DFT results

We ran r²SCAN on vacancy-mediated gold diffusion in Ti$_5$Si$_3$ (pentatitanium trisilicide) [No. 193] (occupying the Ti lattice site, associated with a missing Ti atom) and found that its Au magnetic moment in the lowest-energy configuration is 0.0 μB, its relaxation volume Ω$_{rel}$ of the lowest-energy state is -6.1 Å³, its shortest Au-Si distance in the lowest-energy state is 2.56 Å and its shortest Au-Ti distance in the lowest-energy state is 3.02 Å.
When the reaction Pt(CH3)(Cp)* → Pt(CH3)* + (Cp)* on Si-terminated PtSi(011) (axes b < a < c) is calculated with optB88-vdW//rev-vdW-DF2 (remark: the same calculation in rev-vdW-DF2 missed its lab check; the surface itself rearranges), the reaction barrier measured from the adsorbed reactant is 0.44 eV.
When La-doped polar orthorhombic Hf$_{0.5}$Zr$_{0.5}$O$_2$ (Pca2₁) with La on 12.5% of cation sites and charge-compensating vacancies on 3.12% of O sites ((111) epitaxial film, +2% biaxial strain, alloy modeled by one Hf$_{14}$Zr$_{14}$La$_4$O$_{62}$ SQS) is calculated with r2SCAN+rVV10 (remark: the polar phase is strongly distorted), the ρ is 7.755 g/cm^3 and the effective phonon frequency of the polar modes is 252 1/cm.
When the gas-phase dissociative ionization e⁻ + Ru(PH3) → Ru + PH3⁺ + 2 e⁻ is calculated with ωB97M-V//ωB97X-D3(BJ) (remark: not checked against measurements; a species has a lower, rearranged form; an atom's spin-orbit lowering may be too small), the thermodynamic threshold (T = 0 K) is 11.10 eV.
When the reaction Ta(NH2)Br* + H* → Ta(NH2)* + HBr* on N-terminated ε-TaN(10-11) is calculated with harmonic transition-state theory on rev-vdW-DF2 (remark: this method missed its lab check on barriers; probably too high; no saddle, and the path may rise further), the log10(k$_f$/s⁻¹) at 200 °C, per site at unit coverages is -20.9, the log10(k$_f$/s⁻¹) at 300 °C, per site at unit coverages is -14.6, the log10(k$_f$/s⁻¹) at 400 °C, per site at unit coverages is -10.2 and the log₁₀(k_−1/s⁻¹), reverse step, per site with θ = 1 for each reacting adsorbate, T = 300 °C is 9.8.
We ran optB88-vdW//r2SCAN+rVV10 on the reaction [C2H3O2]* + Zr(NMe2)4 → NMe2* + [C2H3O2]Zr(NMe2)3* (Zr(NMe2)4 = tetrakis(dimethylamido)zirconium) at a full inhibitor layer of acetic acid (bound by AcOH → C2H3O2* + ½ H2; 6.7 per nm²), less one molecule per cell, on clean (111) surface of copper (A = 1.48 nm² per cell) (remark: not checked against measurements) and found that its reaction energy before product desorption, relative to the separated reactants is -1.15 eV.
We ran transition-state theory on optB88-vdW//r2SCAN+rVV10 on the reaction HfCp(NMe2)3 → C11H22HfN3* + H* (by C-H scission; HfCp(NMe2)3 = (cyclopentadienyl)tris(dimethylamido)hafnium) at a full inhibitor layer of ethanol (bound by EtOH → C2H5O* + ½ H2; 5.7 per nm²), less one molecule per cell, on clean (0001) surface of ruthenium (1.57 nm² slab cell, gas phase at 10 Pa) (remark: not checked against measurements; an unconfirmed saddle; the inhibitors move aside, over an unknown barrier; with estimated vibrations) and found that its log10 of the rate constant from the adsorbed state in s⁻¹ at 250 °C is -0.9.
We ran r2SCAN on HSE06 geometries on interstitial N in beta-Si3N4 [P63/m] (charge +2, spin 1/2, about Cs symmetry, nucleus: Si with 4 N at 1.67 to 1.74 Å, 1.74 Å from the atom with the most spin) and found that its site spin magnetisation (Voronoi-cell integration) is -0.004 electrons.
When the gas-phase ion-pair formation e⁻ + TaO(OMe)2 → Ta(OMe)2⁺ + O⁻ + e⁻ is calculated with ωB97M-V//ωB97X-D3(BJ) (remark: not checked against measurements; a ground state's spin is unsure), the thermodynamic threshold (T = 0 K) is 12.77 eV.
We ran r²SCAN on interstitial C at the asymmetric 104° grain boundary (2 -3 5)/(-1 0 -1) in MnP-type NiSi (site ranked 76 of 147 from the most stable by a learned potential, 0.79 solute atoms per nm²) (remark: not checked against measurements; may depend on the cell's size) and found that its segregation energy E$_{seg}$ referenced to the lowest-energy site in bulk NiSi (negative = favorable) is -0.17 eV.
When a free-standing (011) film of 8 cation layers cut from polar orthorhombic (Pca21) ZrO2 (polar axis c, with 1 × (OH⁻ added on the positive face and H⁺ added on the negative face) per 38 Å² cell) is calculated with LDA on r2SCAN+rVV10 geometries (remark: not checked against measurements), the E$_{surf}$ (mean of both faces, relative to the crystal and free H2O at 0 K) is 1.21 J/m^2, the energy with respect to the bulk monoclinic (P21/c) phase and isolated H$_2$O at 0 K is 397.3 meV per cation and the bulk energy difference ΔE, parent phase minus monoclinic (P21/c) phase is 40.1 meV per cation.
When [VO(C$_6$H$_7$O$_7$)(OH)(H$_2$O)]+ in water (octahedral, singlet, ligand bound by 1 alcohol O and 2 carboxyl O, protonated at carboxyl O ×3; ligand, in any protonation state: citrate) is calculated with B3LYP-D4/C-PCM with 12 explicit outer waters, the count of accepted hydrogen bonds from outer-sphere water is 4.
When the gas-phase reaction MoOCl4 + C6H5OH → Mo(OC6H5)(OH)Cl4 (second reactant: a molecular model of a phenolic hydroxyl; surface modeled: an oxidised carbon mask, or a resist) is calculated with ωB97M-V//ωB97X-D3(BJ), the Eckart-barrier tunneling enhancement factor at the highest saddle point at 100 °C is 3, the Eckart-barrier tunneling enhancement factor at the highest saddle point at 200 °C is 1.9, the Eckart-barrier tunneling enhancement factor at the highest saddle point at 300 °C is 1.5 and the Eckart-barrier tunneling enhancement factor at the highest saddle point at 400 °C is 1.4.
We ran scalar-relativistic CCSD(T) on the H–H pair (neutral atoms, isolated) (pair energy minus the sum of the isolated-atom energies, lowest state found) (remark: not checked against measurements) and found that its V(r = 0.25 Å) is 15.46 eV, its V(r = 0.3 Å) is 8.207 eV, its V(r = 0.35 Å) is 3.590 eV, its V(r = 0.4 Å) is 0.563 eV, its V(r = 0.45 Å) is -1.449 eV and its V(r = 0.5 Å) is -2.786 eV.
When the gas-phase reaction Ag(hfac)(C2H4) → Ag(hfac) + C2H4 (hfac: hexafluoroacetylacetonato) is calculated with a collision-limit estimate on ωB97M(2)//PBE0-D3(BJ) (remark: not checked against measurements), the log10 of the upper limit to the high-pressure-limit rate constant (s⁻¹) at 200 °C is 5.4, the log10 of the upper limit to the high-pressure-limit rate constant (s⁻¹) at 300 °C is 7.7 and the log10 of the upper limit to the high-pressure-limit rate constant (s⁻¹) at 400 °C is 9.2.
We ran RPBE//r2SCAN+rVV10 on the etch step (*O)3Si(OH) + H2O(g) → (*O)2Si(OH)2 + *OH (H2O breaking the Si-O back bond, with a neighbouring group of the surface as the proton's relay) on hydroxylated (101) face of α-cristobalite (SiO$_2$) bearing 4.9 Q³ silanols per nm² (simulation cell of 1.63 nm²) (remark: not checked against measurements) and found that its pre-reaction adsorption energy (negative = favorable) is -0.40 eV, its E(product) − E(separated reactants) is 0.99 eV and its relative energy of the product at the best site found (separated reactants as zero) is 0.32 eV.
When gaseous RuOBr (name: bromooxoruthenium) is calculated with ωB97M-V//ωB97X-D3(BJ) (remark: not checked against measurements; a ground state's spin is unsure; lacks the spin-orbit correction), the vertical ionization potential is 9.54 eV.
When Ni-doped polar orthorhombic ZrO$_2$ (Pca2₁) with Ni on 6.25% of cation sites and charge-compensating vacancies on 3.12% of O sites (cell relaxed to zero stress, single Zr$_{30}$Ni$_2$O$_{62}$ SQS, all units switched together via the tetragonal structure) is calculated with r2SCAN+rVV10, the V/N$_{cation}$ at the transition state is 33.72 Å³ and the calculated bandgap (at the transition state) is 2.14 eV.
When the reaction cyclo[CH(CH2CH3)CH2CH2CH2CH2]* → cyclo[C(CH2CH3)CH2CH2CH2CH2]* + H* on Si-terminated CoSi2(111) is calculated with harmonic transition-state theory on optB88-vdW//rev-vdW-DF2 (remark: the same calculation in rev-vdW-DF2 missed its lab check on barriers), the base-10 logarithm of the forward reaction rate constant in s⁻¹ at 200 °C is -0.5, the base-10 logarithm of the forward reaction rate constant in s⁻¹ at 300 °C is 1.8, the base-10 logarithm of the forward reaction rate constant in s⁻¹ at 400 °C is 3.3, the log₁₀(k_−1/s⁻¹), reverse step, per site with θ = 1 for each reacting adsorbate, T = 300 °C is 3.6 and the log10 of the reactive uptake coefficient per gas-surface collision at T = 300 °C is -9.5.
We ran PBEsol ΔSCF on HSE06 geometries on a Si atom (bonded to 1 H at 1.47 Å and 3 O at 1.61 to 1.63 Å; 3.6 Å into the amorphous SiO2 from the interface) in a stack of SiO$_2$/Si(001) stack compressed biaxially by 1.5% (remark: atoms' shifts narrowly missed their lab check; one small model of the interface; the frozen core made Si's shifts 12% too large in test molecules; includes this model's interface dipole) and found that its ΔE$_B$(Si 2p) referenced to the average line position inside the silicon is 3.35 eV, its initial-state Si 2p core-level shift with respect to the average line position in the Si interior is 1.07 eV and its ΔBE(Si 2p) from final-state screening (vs. silicon interior average) is 2.28 eV.
We ran DD-r2SCAN on a pair made of a missing arsenic atom and a substitutional carbon impurity at the arsenic site (VAs–CAs) in zinc blende gallium(III) arsenide (minimum-energy configuration at every charge state) (remark: the pair may not be bound) and found that its ΔV$_{rel}$ (q = -2, E$_F$ = E$_V$) is -48.0 Å³, its trace of the relaxation volume tensor for q = -2, E$_F$ at the CBM is -84.5 Å³, its lower bound over defect orientations of the formation energy change per unit tensile biaxial strain in the (001) plane, charge -2, Fermi level at VBM is 156 meV/%, its (dE_f/dε_∥)_max over orientations, (001) biaxial strain, tension positive, q = -2, E$_F$ = E$_{VBM}$ is 441 meV/%, its lowest slope of formation energy vs. tensile strain among defect orientations, uniaxial stress along [110], charge -2, Fermi level at the valence band maximum is 71 meV/% and its maximum strain derivative of the defect formation energy over orientations, uniaxial tension along [110], charge state -2, Fermi level at the VBM is 225 meV/%.
When a hydrogen interstitial (H$_{\mathrm{i}}$) in 3C-carborundum [No. 216] (in the q = -1 charge state) is calculated with GGA-PBEsol, the isotropic on-site force constant of H is 6.6 eV/Å².
When gaseous TaH2F2 (name: difluorodihydridotantalum) is calculated with ωB97M-V//ωB97X-D3(BJ) (remark: a ground state's spin is unsure), the anion relaxation energy (E$_{relaxed}$ − E$_{neutral}$ geometry) is -0.38 eV.
When the etch step (*Ge)2GeF2 + HF(g) + H2O(g) → (*Ge)GeF3 + *GeH + H2O(g) (HF breaking the Ge-Ge back bond, with H2O as the proton's relay; once the site has reacted with 1 HF) on Si0.5Ge0.5(100)-(2×1), with one H on each dimer atom (1.22 nm² cell) is calculated with transition-state theory on ωB97M-V//r2SCAN+rVV10 (remark: r2SCAN+rVV10 missed its lab check on barriers; one random arrangement of the alloy), the log10 of the kinetic constant in s⁻¹ for the adsorbed molecule passing over the barrier at 25 °C is -19.1, the log10 of the kinetic constant in s⁻¹ for the adsorbed molecule passing over the barrier at 250 °C is -5.7 and the log10 of the kinetic constant in s⁻¹ for the adsorbed molecule passing over the barrier at 600 °C is 1.4.